| compound | space group | case | theory | remark | result |
|---|---|---|---|---|---|
| Ti3TaC | C2/m | Si substituting for C, 1 in 6 | vdW-DF2 | - | density of states N(E) averaged over approximately EF ± 0.4 eV 1.093 states/eV per atom |
| monoclinic SnMgLi2Se2S2 | Pc | - | r²SCAN | - | mean separation ⟨d⟩ between sulfur and its 4 closest neighbors 2.433 Å; mean separation ⟨d⟩ between selenium and its 4 closest neighbors 2.568 Å |
| orthorhombic AlAgSTe | I212121 | point defect I_Te, substituted fraction x = 1/8 | SCAN | - | calculated largest gap near EF 0.957 eV; calculated energy of the lowest unoccupied state relative to the highest occupied state 0.000 eV |
| monoclinic Zn2SnCs2Te4 | C2/m | (0 1 0) surface plane, thickness t = 4.5 Å | PET-MAD-S 1.6 (machine-learned potential) | - | γ_surf 0.22 J/m2 |
| cubic Ir2Sr2O7 | Fd-3m | - | r²SCAN | - | largest local magnetic moment (spin contribution) 0.217 μ_B |
| monoclinic ordered Si0.5Ge1.5C3 | Cm | - | PBEsol | - | energy relative to the composition-weighted average of Si2C3 and Ge2C3 in their Cm forms 6.455 meV/atom |
| trigonal scandium(III) sulfide | P-3m1 | 2D sheet, 1-layer | r²SCAN+D3(BJ) | - | electron affinity (EA) 5.01 eV |
| monoclinic AlGaB2P4 | Cm | (0 1 0) surface plane, thickness t = 5.2 Å | r²SCAN | - | electron affinity (EA) 5.54 eV |
| hexagonal Zr2Se | P63/mmc | point defect Te_Se, substituted fraction x = 1/8 | PET-OMat-S (machine-learned potential) | - | substitution energy E_sub 1.26 eV |
| triclinic Zr3HfS4Se4 | P1 | point defect v_Se (q = 0) (site 4 of 4), 24 atoms per supercell | M11 | doubtful: the moment doesn't fit the electron count, so bands are partly filled on this k-mesh | calculated largest gap near EF 1.018 eV; calculated energy of the lowest unoccupied state relative to the highest occupied state 0.000 eV; net μ_spin per cell 1.5 μ_B; largest local magnetic moment (spin contribution) 0.267 μ_B |
| orthorhombic Ga5NPAs3 | Imm2 | (0 1 0) surface plane, thickness t = 7.6 Å | r²SCAN | - | electron affinity (EA) 4.51 eV |
| tetragonal PdNb2Zr2 | I4/mmm | (1 0 1) surface plane, thickness t = 13.1 Å | BEEF-vdW | - | density of states N(E) averaged over approximately EF ± 0.2 eV 1.043 states/eV per atom |
| rhombohedral ordered Hg0.2Zn0.8Te | R3m | (11-20) surface plane, thickness t = 6.5 Å | r²SCAN | - | mean nearest-neighbour distance 2.622 Å; separation of the film's two opposite outermost atomic planes 5.148 Å; min. internuclear distance 2.582 Å |
| monoclinic indium tantalate | C2 | - | r²SCAN | - | heat of formation -2.62 eV/atom |
| orthorhombic MoW2NbS8 | Pmm2 | - | PBEsol | - | density of states N(E) averaged over approximately EF ± 0.4 eV 0.292 states/eV per atom |
| orthorhombic Zn5MnHf6 | Immm | point defect Hf_Zn (q = 0) (next to 8 Hf), 24 atoms per supercell | PBEsol | - | average outward movement of the atoms coordinating the defect site 0.053 Å; maximum atomic displacement in the host lattice 0.079 Å |
| monoclinic AgNCO | P21/m | point defect Cl_O, substituted fraction x = 1/8 | rVV10 | doubtful: the cell isn't fully relaxed | substitution energy E_sub 0.31 eV |
| monoclinic uranyl metaborate | C2 | 2D sheet, 3L | r²SCAN+D3(BJ) | - | mean nearest-neighbour distance 1.484 Å; distance between the outermost atomic planes 12.20 Å; average layer-to-layer distance 4.358 Å |
| Zr3S2Se3Te | Cm | sheet, 1 layer | r²SCAN | - | calculated band gap 0.33 eV |
| MgY2HfO6 | P21/c | (010) surface, 5.7 Å film | r²SCAN+D3(BJ) | - | ionization potential (IP) 5.77 eV |
| rhombohedral CrAg2Br6 | R-3 | 2D sheet, 1-layer | r²SCAN+rVV10 | - | total magnetic moment per atom 0.22 Bohr magnetons per atom |
| monoclinic barium orthotitanate | P21/c | point defect Lu_Ba (8-fold site), substituted fraction x = 1/8 | PBEsol | - | substitution energy E_sub 0.52 eV |
| orthorhombic ordered Al0.5Ga0.5O | Imm2 | - | PBEsol | doubtful: it relaxed to a cell whose proportions differ from the given one's by over 8% | Voigt–Reuss–Hill shear modulus 49.19 GPa; E_VRH 127.8 GPa; polycrystalline Poisson's ratio ν (Hill average) 0.299; polycrystalline longitudinal sound velocity 6.478 km/s; vt (polycrystal) 3.471 km/s; elastic Debye temperature θD 489.8 K |
| L10 manganese aluminum | - | point defect Ir_Mn, substituted fraction x = 1/16 | HSE06 | doubtful | substitution energy E_sub -1.76 eV |
| monoclinic HgAg2SiOTe2Se | Cm | - | M06-SX | doubtful: it includes the strain energy of another functional's geometry | energy relative to the composition-weighted average of Ag2HgSiOTe3 and Ag2HgSiOSe3 in their Cm forms 0.186 meV/atom |
| tetragonal Ag5Zr3 | P4/mmm | (1 1 0) surface plane, thickness t = 11.8 Å | r²SCAN | - | calculated band gap 0.00 eV |
| trigonal tristrontium dibismuthide | P-3m1 | (11-20) surface plane, thickness t = 5.6 Å | r²SCAN | - | electron affinity (EA) 2.66 eV |
| inverse Heusler Mn2CoGa | F-43m | - | HSE06 | doubtful: the run may have ended in a false, metastable or unconverged electronic or spin state | density of states N(E) averaged over approximately EF ± 0.2 eV 0.195 states/eV per atom; degree of spin polarisation around EF 44.04 %; largest local magnetic moment (spin contribution) 3.697 μ_B |
| tetragonal Hf3Si2 | P4/mbm | point defect Pt_Hf (4-fold site), substituted fraction x = 1/24 | HSEsol | - | density of states N(E) averaged over approximately EF ± 0.4 eV 0.485 states/eV per atom |
| monoclinic Zn3CdMg4O8 | Pm | - | DD-RSH-CAM | - | calculated largest gap near EF 4.503 eV; calculated energy of the lowest unoccupied state relative to the highest occupied state 4.503 eV |
| orthorhombic Ga2NiY | Cmcm | (0 0 1) surface plane, thickness t = 6.6 Å | PBEsol | - | density of states N(E) averaged over approximately EF ± 0.2 eV 0.906 states/eV per atom |
| PtY2Si | - | slab model of the (001) surface, roughly 7 angstroms thick, using the ordered phase's crystallographic axes, outermost yttrium atoms replaced by lanthanum | PBEsol | - | E_vac − EF 2.08 eV |